First-principles data

compound, space group, system, functional, remark, E_vac − E_F [eV]
Mg-Au-Sn compound MgAu2Sn, Fm-3m, "(110) surface plane, 7.1 Å film", MVS, doubtful, 4.46